[DFT-PBE] Sn2Ge2SeTe3 (space group Cm), (010) face, 8.6 Å film: electron affinity = 3.99 eV
[DFT-PBEsol] MgCd2HgTe4 (space group Cm): shear modulus (Hill average) = 12.75 GPa, Young's modulus (Hill average) = 34.58 GPa, Poisson's ratio (Hill average) = 0.356